- FeCoNi₃ (Cm, No. 8): PBEsol net magnetic moment μ 1.23 Bohr magnetons per atom
- CoAgCu (P2/m): r2SCAN net magnetic moment μ 0.63 Bohr magnetons per atom